Simulation summary

MnFe3Co2Ni4 in Pmm2
functional: HSE03
calculated band gap E$_g$: 0.00 eV

hexagonal C40 titanium disilicide, ε = +1.5% along [1-100], all other strain components zero
functional: revTPSS
calculated band gap E$_g$: 0.00 eV
experimental value: unstrained TiSi2 (ε): band gap 0 eV (metallic, no gap)

BaZrF$_6$ (barium fluorozirconate) in Fm-3m, biaxial ε$_∥$ = -2.25%, (110) plane
functional: HSE06
calculated band gap E$_g$: 9.15 eV

SnGaSiN$_3$ in Cc
functional: MS2
calculated band gap E$_g$: 1.87 eV

Ta$_2$Co$_3$Cu in R-3m
functional: mBEEF
calculated band gap E$_g$: 0.00 eV

NaBiCl$_6$ in R-3m
functional: HSE06
calculated band gap E$_g$: 1.75 eV

Ag$_2$HgSnS$_2$Se$_2$ in Amm2
functional: B3PW91
calculated band gap E$_g$: 0.98 eV

Rb$_2$MnBr$_4$ in I4/mmm
functional: PBEsol
remark: not the ground state
calculated band gap E$_g$: 0.73 eV

ZrNb2Mn in P4/mmm
functional: HSE06
calculated band gap E$_g$: 0.00 eV

Ti7Mo in P4/mmm
functional: HSE06
calculated band gap E$_g$: 0.00 eV

In2AlN2As in P3m1, +1% biaxial strain in the (0001) plane
functional: HSE06
calculated band gap E$_g$: 0.00 eV

Hg$_3$Zn$_2$Se$_2$Te$_3$ in Imm2, fixed Cd$_3$Zn$_2$Se$_2$Te$_3$ cell
functional: HSE06
calculated band gap E$_g$: 0.36 eV